* amorphous SiO2 with an areal OH density of 4.1 groups/nm², reaction O-H* + O-POCl2* → (O)2POCl* + HCl (later ligand exchange; following O-H* + POCl3 → O-POCl2* + HCl; the grafted P is bonded to one O of the surface), surface cell area 1.45 nm²: ωB97M-V//r2SCAN+rVV10 (remark: r2SCAN+rVV10 missed its lab check on barriers; one patch of a glass that a learned potential made) energy barrier 2.07 eV, reverse barrier height with respect to the products in their adsorbed state 2.09 eV
* hydroxylated monoclinic HfO2(-111) with 2.3 terminal and 2.3 bridging OH/nm², reaction O-H* + O-Hf(OtBu)3* → (O)2Hf(OtBu)2* + tBuOH (later ligand exchange; following O-H* + Hf(OtBu)4 → O-Hf(OtBu)3* + tBuOH; the grafted Hf is bonded to two O of the surface), surface cell area 1.31 nm²: HSE06-D3(BJ)//r2SCAN+rVV10 (remark: not checked against measurements) reaction energy including product desorption, at the best site found 1.92 eV